| Compound | Case | Method | Remark | Result |
|---|---|---|---|---|
| amorphous In-Ga mixed oxide with a molar In-to-Ga ratio of 1:5 | O atom (bonded to 3 Ga; 2.94 Å from the defect) at interstitial H (charge -1; as H on metal; nearest metals Ga at 1.6 Å, In at 2.1 Å, Ga at 3.0 Å, Ga at 3.0 Å and Ga at 3.3 Å) | LAK on r2SCAN geometries | such values missed their lab check; a learned potential made the glass; usually not the lowest form at this charge | oxygen-17 quadrupolar coupling C_Q 4.76 MHz |
| amorphous form of Ga$_2$O$_3$ | O atom (bonded to 3 Ga; 3.29 Å from the defect) at interstitial H (charge -1; as a hydroxyl; nearest metals Ga at 2.5 Å, Ga at 2.5 Å, Ga at 2.8 Å, Ga at 2.9 Å and Ga at 3.1 Å) | DFT (r2SCAN) | such values missed their lab check; a learned potential made the glass; metals trap two of the electrons | oxygen-17 quadrupolar coupling C_Q 5.84 MHz; asymmetry parameter η of the electric field gradient tensor 0.12 |
| a-InGaZnO$_4$ obtained at a quenching rate of 3 K ps⁻¹ | O atom (bonded to 1 In, 1 Ga and 2 Zn; 3.21 Å from the defect) at an O vacancy holding one H (charge +1; as H on metal; the missing O was bonded to 1 In, 1 Ga and 1 Zn; nearest metals Ga at 1.9 Å, Zn at 1.9 Å, In at 2.2 Å, Ga at 3.5 Å and Ga at 3.5 Å) | DFT (r2SCAN) | such values missed their lab check; a learned potential made the glass | oxygen-17 quadrupolar coupling C_Q 2.66 MHz; asymmetry parameter η of the electric field gradient tensor 0.44 |
| amorphous In-Ga-Zn oxide (In:Ga:Zn = 2:3:1) | O atom (bonded to 2 Ga and 1 Zn; 2.74 Å from the defect) at interstitial H (charge -1; as H on metal; nearest metals Ga at 1.6 Å, Ga at 2.3 Å, Ga at 2.5 Å, Ga at 2.7 Å and Ga at 3.0 Å) | HSE06 on r2SCAN geometries | such values missed their lab check; a learned potential made the glass; usually not the lowest form at this charge | oxygen-17 quadrupolar coupling C_Q 5.06 MHz |
| amorphous Ga-Zn mixed oxide with a molar Ga-to-Zn ratio of 5:1 | O atom (bonded to 3 Ga; 2.82 Å from the defect) at an O vacancy holding one H (charge -1; as H on metal; the missing O was bonded to 3 Ga; nearest metals Ga at 1.6 Å, Ga at 1.7 Å, Ga at 2.1 Å, Ga at 3.2 Å and Ga at 3.6 Å) | DFT (r2SCAN) | such values missed their lab check; a learned potential made the glass; metals trap two of the electrons | oxygen-17 quadrupolar coupling C_Q 6.11 MHz; asymmetry parameter η of the electric field gradient tensor 0.07 |
| amorphous InGaZnO_x (In/Ga/Zn molar ratio 1/3/6) | O atom (bonded to 1 In, 1 Ga and 2 Zn; 3.85 Å from the defect) at interstitial H (charge -1; as a hydroxyl; nearest metals Zn at 2.3 Å, Zn at 2.5 Å, Ga at 2.6 Å, Ga at 2.6 Å and Zn at 2.7 Å) | DFT (r2SCAN) | such values missed their lab check; a learned potential made the glass; it may ionize in a larger cell; metals trap two of the electrons, and in HSE06 such forms are almost never as stable as charge +1 | oxygen-17 quadrupolar coupling C_Q 2.57 MHz; asymmetry parameter η of the electric field gradient tensor 0.79 |
| amorphous Ga-Zn mixed oxide with a molar Ga-to-Zn ratio of 2:1 | O atom (bonded to 2 Ga and 1 Zn; 3.79 Å from the defect) at interstitial H (charge -1; as a hydroxyl; nearest metals Ga at 2.4 Å, Ga at 2.6 Å, Ga at 2.9 Å, Zn at 3.0 Å and Ga at 3.1 Å) | DFT (r2SCAN) | such values missed their lab check; a learned potential made the glass; metals trap two of the electrons | oxygen-17 quadrupolar coupling C_Q 5.26 MHz; asymmetry parameter η of the electric field gradient tensor 0.66 |
| amorphous InGaZnO_x (In/Ga/Zn molar ratio 1/1/2) | O atom (bonded to 1 In, 1 Ga and 1 Zn; 2.88 Å from the defect) at an O vacancy (charge 0; the missing O was bonded to 1 Ga and 2 Zn; nearest metals Zn at 1.6 Å, Ga at 1.6 Å, Zn at 2.1 Å, Zn at 3.3 Å and Ga at 3.3 Å) | DFT (r2SCAN) | such values missed their lab check; a learned potential made the glass; includes a lasting rearrangement of the glass | oxygen-17 quadrupolar coupling C_Q 4.15 MHz; asymmetry parameter η of the electric field gradient tensor 0.63 |
| amorphous In-Zn mixed oxide with a molar In-to-Zn ratio of 2:1 | O atom (bonded to 3 In and 1 Zn; 3.38 Å from the defect) at an O vacancy (charge +2; the missing O was bonded to 4 In and 1 Zn; nearest metals In at 2.3 Å, In at 2.3 Å, Zn at 2.4 Å, In at 2.4 Å and In at 2.5 Å) | HSE06 on r2SCAN geometries | such values missed their lab check; a learned potential made the glass | oxygen-17 quadrupolar coupling C_Q 2.67 MHz |
| amorphous InGaZnO_x (In/Ga/Zn molar ratio 3/1/2) | O atom (bonded to 3 In and 1 Zn; 3.23 Å from the defect) at an O vacancy with one H 4.4 Å away (charge -1; as H on metal; the missing O was bonded to 3 In; the metals nearest to the vacant site are In at 1.5 Å, In at 2.2 Å, Ga at 2.5 Å, In at 2.7 Å and In at 3.5 Å) | LAK on r2SCAN geometries | such values missed their lab check; a learned potential made the glass; it may ionize in a larger cell; metals trap two of the electrons, and in HSE06 such forms are almost never as stable as charge +1; includes a lasting rearrangement of the glass | oxygen-17 quadrupolar coupling C_Q 2.42 MHz |
| amorphous InGaZnO_x (In/Ga/Zn molar ratio 3/2/1) | O atom (bonded to 2 In and 2 Zn at 1.98 to 2.35 Å), quenched sample no. 3, free of defects | LAK on r2SCAN geometries | such values missed their lab check; a learned potential made the glass | oxygen-17 quadrupolar coupling C_Q -2.34 MHz |
| amorphous Ga-Zn mixed oxide with a molar Ga-to-Zn ratio of 1:5 | O atom (bonded to 1 Ga and 3 Zn at 1.83 to 2.34 Å), quenched sample no. 4, free of defects | LAK on r2SCAN geometries | such values missed their lab check; a learned potential made the glass | oxygen-17 quadrupolar coupling C_Q 3.29 MHz |
| amorphous In-Ga mixed oxide with a molar In-to-Ga ratio of 3:1 | O atom (bonded to 2 In and 2 Ga at 1.93 to 2.24 Å), quenched sample no. 7, free of defects | LAK on r2SCAN geometries | such values missed their lab check; a learned potential made the glass | oxygen-17 quadrupolar coupling C_Q 1.85 MHz |
| amorphous In-Ga oxide (In:Ga = 1:1) | O atom (neighbours Ga at 1.92 Å (which has 6 O), In at 2.03 Å (4 O), In at 2.20 Å (6 O); 3.03 Å from the defect) at an O vacancy (charge 0; the missing O was bonded to 1 In and 2 Ga; nearest metals In at 1.3 Å, Ga at 1.6 Å, In at 3.5 Å, Ga at 3.5 Å and Ga at 3.5 Å) | DFT (r2SCAN) | such values missed their lab check; a learned potential made the glass; includes a lasting rearrangement of the glass | oxygen-17 quadrupolar coupling C_Q 6.12 MHz; asymmetry parameter η of the electric field gradient tensor 0.83 |
| amorphous form of In$_2$O$_3$ | O atom (bonded to 3 In; 2.73 Å from the defect) at interstitial H (charge -1; as a hydroxyl; nearest metals In at 2.4 Å, In at 2.5 Å, In at 2.7 Å, In at 2.9 Å and In at 2.9 Å) | DFT (r2SCAN) | such values missed their lab check; a learned potential made the glass; it may ionize in a larger cell; metals trap two of the electrons, and in HSE06 such forms are almost never as stable as charge +1; includes a lasting rearrangement of the glass | oxygen-17 quadrupolar coupling C_Q 4.24 MHz; asymmetry parameter η of the electric field gradient tensor 0.02 |
| amorphous InGaZnO_x (In/Ga/Zn molar ratio 2/1/3) | O atom (bonded to 2 In, 1 Ga and 1 Zn; 3.89 Å from the defect) at an O vacancy (charge +2; the missing O was bonded to 3 In and 1 Zn; nearest metals In at 2.1 Å, In at 2.4 Å, In at 2.7 Å, Zn at 2.8 Å and Zn at 3.4 Å) | DFT (r2SCAN) | such values missed their lab check; a learned potential made the glass; includes a lasting rearrangement of the glass | oxygen-17 quadrupolar coupling C_Q 2.45 MHz; asymmetry parameter η of the electric field gradient tensor 0.25 |
| amorphous In-Ga mixed oxide with a molar In-to-Ga ratio of 1:2 | O atom (bonded to 3 Ga; 3.00 Å from the defect) at an O vacancy holding two H (charge 0; as two H on metals; the missing O was bonded to 3 Ga; nearest metals Ga at 1.9 Å, Ga at 2.3 Å, Ga at 2.7 Å, Ga at 3.0 Å and Ga at 3.3 Å) | DFT (r2SCAN) | such values missed their lab check; a learned potential made the glass; includes a lasting rearrangement of the glass | oxygen-17 quadrupolar coupling C_Q 5.83 MHz; asymmetry parameter η of the electric field gradient tensor 0.70 |
| amorphous In-Ga-Zn oxide (In:Ga:Zn = 3:1:1) | O atom (bonded to 4 In; 3.87 Å from the defect) at an O vacancy (charge +2; the missing O was bonded to 1 In and 2 Ga; nearest metals Ga at 2.1 Å, Ga at 2.2 Å, In at 2.8 Å, In at 3.4 Å and In at 3.5 Å) | HSE06 on r2SCAN geometries | such values missed their lab check; a learned potential made the glass | oxygen-17 quadrupolar coupling C_Q 2.03 MHz |
| amorphous Ga-Zn mixed oxide with a molar Ga-to-Zn ratio of 1:1 | O atom (bonded to 2 Ga and 1 Zn; 3.18 Å from the defect) at an O vacancy (charge 0; the missing O was bonded to 1 Ga and 2 Zn; nearest metals Ga at 1.4 Å, Zn at 1.5 Å, Zn at 1.8 Å, Ga at 3.3 Å and Ga at 3.4 Å) | DFT (r2SCAN) | such values missed their lab check; a learned potential made the glass | oxygen-17 quadrupolar coupling C_Q 4.14 MHz; asymmetry parameter η of the electric field gradient tensor 0.62 |
| amorphous In-Zn mixed oxide with a molar In-to-Zn ratio of 1:2 | O atom (bonded to 2 In and 2 Zn at 1.90 to 2.32 Å), quenched sample no. 7, free of defects | LAK on r2SCAN geometries | such values missed their lab check; a learned potential made the glass | oxygen-17 quadrupolar coupling C_Q -3.24 MHz |
| amorphous InGaZnO_x (In/Ga/Zn molar ratio 1/4/1) | O atom (bonded to 1 Ga and 2 Zn; 3.02 Å from the defect) at an O vacancy (charge +2; the missing O was bonded to 1 In, 1 Ga and 1 Zn; nearest metals Ga at 2.4 Å, Zn at 2.6 Å, In at 2.6 Å, Ga at 2.8 Å and Ga at 2.9 Å) | HSE06 on r2SCAN geometries | such values missed their lab check; a learned potential made the glass; the sign means little, as η is near 1 | oxygen-17 quadrupolar coupling C_Q -4.99 MHz |
| amorphous Ga-Zn mixed oxide with a molar Ga-to-Zn ratio of 1:2 | O atom (neighbours Ga at 1.87 Å (which has 4 O), Ga at 1.91 Å (4 O), Ga at 2.01 Å (5 O), Zn at 2.37 Å (4 O); 2.94 Å from the defect) at an O vacancy (charge 0; the missing O was bonded to 1 Ga and 2 Zn; nearest metals Ga at 1.5 Å, Zn at 1.5 Å, Zn at 1.9 Å, Ga at 3.0 Å and Zn at 3.3 Å) | DFT (r2SCAN) | such values missed their lab check; a learned potential made the glass | oxygen-17 quadrupolar coupling C_Q 2.49 MHz; asymmetry parameter η of the electric field gradient tensor 0.54 |
| amorphous In-Ga oxide (In:Ga = 2:1) | O atom (bonded to 2 In and 1 Ga; 2.65 Å from the defect) at an O vacancy holding one H (charge -1; as H on metal; the missing O was bonded to 2 In and 2 Ga; nearest metals In at 1.6 Å, In at 2.0 Å, Ga at 2.2 Å, Ga at 3.0 Å and Ga at 3.3 Å) | LAK on r2SCAN geometries | such values missed their lab check; a learned potential made the glass; it may ionize in a larger cell; metals trap two of the electrons, and in HSE06 such forms are almost never as stable as charge +1; includes a lasting rearrangement of the glass | oxygen-17 quadrupolar coupling C_Q 2.85 MHz |
| amorphous InGaZnO_x (In/Ga/Zn molar ratio 2/1/2) | O atom (neighbours Ga at 1.87 Å (which has 4 O), Zn at 2.01 Å (5 O), In at 2.16 Å (5 O); 2.61 Å from the defect) at interstitial H (charge -1; as H on metal; nearest metals Zn at 1.6 Å, Ga at 1.8 Å, In at 2.8 Å, In at 3.1 Å and In at 3.3 Å) | LAK on r2SCAN geometries | such values missed their lab check; a learned potential made the glass; usually not the lowest form at this charge | oxygen-17 quadrupolar coupling C_Q -4.20 MHz; asymmetry parameter η of the electric field gradient tensor 0.87 |
| amorphous In-Ga-Zn oxide (In:Ga:Zn = 1:3:2) | O atom (bonded to 2 Ga and 2 Zn; to 1 Ga and 2 Zn without the defect; 3.21 Å from the defect) at an O vacancy (charge 0; the missing O was bonded to 2 Ga and 2 Zn; nearest metals Zn at 1.5 Å, Ga at 1.5 Å, Zn at 2.3 Å, Ga at 2.3 Å and Ga at 3.5 Å) | DFT (r2SCAN) | such values missed their lab check; a learned potential made the glass | oxygen-17 quadrupolar coupling C_Q -3.18 MHz; asymmetry parameter η of the electric field gradient tensor 0.67 |
| amorphous In-Zn mixed oxide with a molar In-to-Zn ratio of 5:1 | O atom (bonded to 4 In; 3.83 Å from the defect) at interstitial H (charge -1; as H on metal; nearest metals In at 1.7 Å, In at 1.8 Å, In at 2.7 Å, Zn at 3.4 Å and Zn at 3.6 Å) | LAK on r2SCAN geometries | such values missed their lab check; a learned potential made the glass; usually not the lowest form at this charge | oxygen-17 quadrupolar coupling C_Q 2.48 MHz |